Ti4Cu2AlPt3 [Amm2] was studied in r²SCAN (remark: doubtful: it includes the strain energy of another functional's geometry), where its Ti2CuAl2–Ti2CuPt2 mixing energy (I4mm endmembers as reference) equals -44.31 meV per atom.
orthorhombic Ti2CuAlPt [Amm2, no. 38] was studied in r²SCAN (remark: doubtful: it includes the strain energy of another functional's geometry), where its Ti2CuAl2–Ti2CuPt2 mixing energy (I4mm endmembers as reference) equals -38.41 meV per atom.